Compound	Space group	Case	Theory	Remark	Result
scheelite SrWO<sub>4</sub>	-	-3.6% biaxial strain in the (110) plane, other dimensions held	DFT (PBEsol)	doubtful: two programs disagree under PBEsol	energy relative to the unstrained structure 23.46 meV atom⁻¹
LiNbPt2	P4/mmm	-	r2SCAN meta-GGA	-	heat of formation -0.7 eV per atom
FeCo<sub>3</sub>	#59	at 7.5 GPa	MEAM (force field)	-	cell volume per atom 11 Å³/atom
Nb2Fe3Pt3	Pmmm	-	MACE-MPA-0 (machine-learned potential)	-	heat of formation -0.4 eV per atom
C<sub>28</sub>H<sub>22</sub>O<sub>2</sub>S<sub>4</sub>	#14	-	r2SCAN+D3(BJ)	-	hole conductivity effective mass (directional harmonic mean) 1.629 m0
NbMo<sub>7</sub>	#123	at 20 GPa	DFT (PBEsol)	-	cell volume per atom 15 Å³/atom
Fe<sub>10</sub>CoPd	#12	-2% uniaxial strain along [010]	PET-OMat-S (machine-learned potential)	-	cell volume per atom 12 Å³/atom
BAl<sub>3</sub>As<sub>2</sub>P<sub>2</sub>	#6	-	vdW-DF2	-	average electron effective mass 0.39 m0